the gas-phase reaction GeMe3(NEtMe) → GeMe3(NHMe) + C2H4
functional: PBE0-D3(BJ)
magnitude of the transition state's imaginary frequency: 996 cm-1
C-H distance in the transition state (breaking bond): 1.707 Å
N-C distance in the transition state (breaking bond): 1.552 Å
N-H distance in the transition state (forming bond): 1.146 Å

I⁻ + Ba channel in DEA to gaseous BaI
functional: CCSD(T)//ωB97X-D3(BJ)
remark: not checked against measurements; the neutral has a lower form
thermochemical threshold energy at 0 K: 0.15 eV

adsorbate-free (0001) surface of the α polymorph of Al<sub>2</sub>O<sub>3</sub>, band of the Al-N stretch of N bonded to Al and two C (mixed with the motion of the slab's own bonds; one mode per cell) at the reacting site after the step SiMe3(NMe2) → SiMe3* + NMe2*, 1.4 nm² cell
functional: rev-vdW-DF2
remark: such values missed their lab check in r2SCAN+rVV10; the product may have lower forms
harmonic wavenumber: 650 cm-1

Na<sub>5</sub>Sn<sub>2</sub> in No. 166, r2SCAN structure
functional: LAK + Boltzmann transport with a constant mean free path
remark: not checked against measurements
transverse orbital magnetoresistance Δρ/ρ (averaged over three axes, with field times mean free path at 100 T nm): 0.48 %
transverse orbital magnetoresistance Δρ/ρ (averaged over three axes, with field times mean free path at 1000 T nm): 24 %
longitudinal orbital magnetoresistance Δρ/ρ (averaged over three axes, with field times mean free path at 100 T nm): 0.28 %
longitudinal orbital magnetoresistance Δρ/ρ (averaged over three axes, with field times mean free path at 1000 T nm): 15 %

(11-20) 180° domain wall in wurtzite CuBr, the armchair inversion boundary, at -3% biaxial strain across the polar axis
functional: HSE06 on r2SCAN+rVV10 geometries
remark: not checked against measurements; small changes of the gap are unreliable
theoretical band gap (of a single domain, on the supercell's k-mesh): 2.21 eV
theoretical band gap (with the walls, on the supercell's k-mesh): 2.20 eV
valence band edge relative to a single domain's: -0.05 eV
conduction band edge relative to a single domain's: -0.06 eV

the reaction Ti(NH)F3* + H* → Ti(NH)F2* + HF* on N/Ti-terminated TiN(100)
functional: harmonic transition-state theory on optB88-vdW//rev-vdW-DF2
remark: the same calculation in rev-vdW-DF2 missed its lab check on barriers; freeing the products takes more than this barrier; only an estimate, as no saddle converged; a reactant or product has no intact minimum
log10 of the forward rate constant in s⁻¹ (200 °C, per site at unit coverages): -6.1
log10 of the forward rate constant in s⁻¹ (300 °C, per site at unit coverages): -2.7
log10 of the forward rate constant in s⁻¹ (400 °C, per site at unit coverages): -0.2

gas-phase reaction CH3NNH → CH3 + NHN
functional: r2SCAN-D4//PBE0-D3(BJ)
reaction enthalpy at 298 K: 187.9 kJ/mol

near-interface Si dangling bond (back bonds: 2 Si, 1 O) in a HfO<sub>2</sub>/SiO<sub>2</sub>/Si(001) stack, 0.6 Å into the Si from interface 1, the upper (001) face of Si against SiO2, total charge 0, reaction: Si• + HCl → Si-Cl + H
functional: LC-ωPBE
remark: one path at one site in one model; the released atom ends up bonded, not free; not checked against measurements
forward barrier: 0.68 eV

anatase TiO2 with 4 interstitial H and 1 Ti vacancy in 8 formula units, lowest arrangement found, stress-free, space group P1, the ideal anatase cell's axes a ≤ b
functional: LDA
remark: the same calculation in PBEsol on the r2SCAN+rVV10 structure missed its lab check
optical permittivity along a: 6.46
optical permittivity along b: 6.02
optical permittivity along c: 5.33

InGaZnO<sub>4</sub> in No. 10, O-H pair (O<sub>i</sub>–H<sub>i</sub>), with its cations ordered, in its lowest form at each charge
functional: HSE06
remark: the pair may not be bound; the supercell may bias an open shell's anisotropy; it may have changed its form; not checked against measurements
change in formation energy at +2% biaxial strain in the (001) plane (charge +2, Fermi level at the valence band top): 309 meV

Mo(110)-(2×1) with 0.5 ML of O in threefold hollow sites, N atom (bonded to N and C, and to 2 Mo of the surface) of intact adsorbed benzotriazole, coverage 0.89 per nm²
functional: RPBE ΔSCF on r2SCAN+rVV10 geometries
remark: its lab check passed, but had no case like this
core-level N 1s binding energy (from the Fermi level, calibrated to one measured line): 399.64 eV

monoclinic HfO<sub>2</sub>, Ru replacing Hf (Ru<sub>Hf</sub>), charge -1, spin 1/2, about C1 symmetry, nucleus: Hf with 7 O at 2.04 to 2.25 Å, 3.32 Å from the atom with the most spin
functional: DD-PBE0 on HSE06 geometries
remark: hardly checked against measurements for such a metal; the isotropic part lacks core polarization
isotropic ¹⁷⁷Hf hyperfine coupling a: 10.7 MHz
axial ¹⁷⁷Hf hyperfine coupling b (A∥ = a + 2b): 0.59 MHz

2H-WSe<sub>2</sub>, H-H pair (H<sub>i</sub>–H<sub>i</sub>), 2H polytype, at the measured lattice, charge 0, Ci but nearly C2h symmetry, local vibrational mode: the 4th highest of 5, mainly a rattling of the whole H2 molecule
functional: r2SCAN
isotope shift of the harmonic wavenumber (D in place of H at both of the defect's H): -173.8 cm-1
harmonic H/D wavenumber ratio (D in place of H at both of the defect's H): 1.392

gaseous Mo(EtCp)(CO)2, name: dicarbonyl(ethylcyclopentadienyl)molybdenum
functional: PBE0-D3(BJ)//ωB97X-D3(BJ)
remark: not checked against measurements
vertical electron affinity: 1.33 eV
adiabatic electron affinity: 1.57 eV
anion vertical detachment energy: 1.87 eV

GeCl⁺ + Cl + 2e⁻ channel in electron ionization of gaseous GeCl<sub>2</sub>
functional: CCSD(T)//ωB97X-D3(BJ)
remark: not checked against measurements
thermochemical threshold energy at 0 K: 11.40 eV

amorphous TiO<sub>2</sub> film surface with an areal OH density of 4.1/nm², reaction butanal → butanal* (bound by its C and its O), 1.46 nm² cell
functional: rev-vdW-DF2//r2SCAN+rVV10
remark: r2SCAN+rVV10 missed its lab check on barriers; one patch of a glass that a learned potential made
activation barrier (from the adsorbed state): 0.39 eV
transition-state energy (relative to the separated reactants): -0.65 eV

clean Ge(001)-(2×1) surface, neutral P atom on Ge's site, 1.28 nm² cell
functional: HSE06-D3(BJ)//r2SCAN+rVV10
remark: r2SCAN+rVV10 missed its lab check
segregation energy from the ninth atomic layer to the sixth atomic layer (negative if favourable): -0.20 eV

(-111) surface of monoclinic ZrO<sub>2</sub>, bare at first, then loaded with 1.5 HBr per nm², 1.33 nm² cell
functional: r2SCAN+rVV10
highest occupied level of the slab (relative to vacuum): -6.99 eV
lowest unoccupied level of the slab (relative to vacuum): -3.06 eV

cyclo[CH<sub>2</sub>CHCHCHCHCHCHCH]_ads → cyclo[CCHCH<sub>2</sub>CHCHCHCHCH]_ads + H_ads at the copper (111) surface
functional: RPBE//rev-vdW-DF2
activation barrier from the adsorbed reactant: 1.61 eV

reaction of H<sub>3</sub>PO<sub>4</sub>(aq) with the low-k SiOCH model cluster Si(OSiH<sub>3</sub>)<sub>3</sub>-CH<sub>3</sub> that cleaves the Si–C bond, 3 further explicit waters, etchant at 1 mol/L, direct path with no adduct
functional: B3LYP-D4/C-PCM
remark: this method missed its lab check
Gibbs energy rise at 25 °C (between the two points that set ωB97M-V's barrier): 203.0 kJ/mol

substitutional Nb at the Ru site 1.3 Å below the Al-terminated RuAl(100) surface
functional: rev-vdW-DF2
remark: this method missed its lab check on pure metals
substitution energy (Nb taken from solid Nb, Ru returned to solid Ru): 1.44 eV
segregation energy (from the like site 4.3 Å deep, negative if this site is favored): 0.94 eV

polar orthorhombic (Pca21) Hf0.25Zr0.75O2, stress-free, one quasi-random Zr24Hf8O64 cell
functional: r2SCAN+rVV10
lattice constant a: 5.260 Å
lattice constant b: 5.050 Å
lattice constant c: 5.073 Å

gaseous SbI, name: antimony monoiodide
functional: ωB97M-V//ωB97X-D3(BJ)
Sb 5p share of the extra electron's orbital in the relaxed anion: 93 %
I 5p share of the extra electron's orbital in the relaxed anion: 6 %
root-mean-square radius of the extra electron's orbital in the relaxed anion: 2.0 Å

Si<sub>4</sub>O<sub>5</sub>N<sub>2</sub>/Si(001) interface, Si atom (bonded to 1 O at 1.62 Å, 1 N at 1.84 Å and 2 Si at 2.36 to 2.41 Å; 2.3 Å from the defect's centre; 0.7 Å into the Si from the interface) at interstitial H (charge +1; at the interface) in a stack
functional: r2SCAN ΔSCF on HSE06 geometries
remark: atoms' shifts narrowly missed their lab check; one small model of the interface; the frozen core made Si's shifts 12% too large in test molecules
core-level Si 2p binding-energy shift (relative to the mean line inside the Si without the defect): 2.34 eV